Task: estimate the r2SCAN result for a (11-20) slab of RuMo (space group P-6m2) (film 8.3 angstroms in thickness).
Answer: E_vac − EF 4.16 eV

Q: What does r2SCAN give for a (110) slab of W6Ti (space group C2/m) (film 8.6 angstroms in thickness)?
A: The E_vac − EF is 4.57 eV.

Q: What does PBEsol give for the (110) surface of WCrSi4 (space group C2/m) (11.6 Å film) (remark: doubtful)?
A: The E_vac − EF is 5.03 eV.

Task: estimate the LDA result for a 2D slab of zirconium ditelluride (space group P-3m1) (4 layers thick).
Answer: E_vac − EF 5.07 eV